DFT results

crystal	symmetry	case	functional	remark	near-Fermi-level density of states (DOS, window half-width ≈ 0.4 eV) [states/eV per atom]
Ta3Nb3Sn2	Pmm2	Zr substituting for Ta (site 2 of 2), 8.33% Zr	DFT-LDA	doubtful	1.005
AlCd₂AgTe₄	Pmm2	point defect Alᵢ⁰, periodic cell with 32 atoms	GGA-PBE	-	0.111